Computed values

| formula | space group | theory | theoretical band gap with spin-orbit coupling [eV] | density [g/cm³] | energy above competing phases [meV/atom] |
|---|---|---|---|---|---|
| BiGa15N16 | P3m1 | r²SCANh | 1.36 | 6.53 | 131 |